According to r2SCAN+rVV10, orthorhombic LuAlO3 has a crystallographic density D_x of 8.43 g/cc, an energy above the convex hull of competing phases of -7 meV per atom and a cohesive energy per atom of 7.06 eV atom⁻¹. Experimentally, LuAlO3 (Pnma) has a density of 8.4 g/cm³ (298 K, Ce-activated).